DFT results

vacant triply coordinated oxygen site next to a single Mg atom in HfO2 with Δμ(O) set to −3 eV was studied in VASP (HSE06 single points, Freysoldt) (remark: Fermi level 2 eV below the conduction edge), where its formation energy equals 2.05 eV.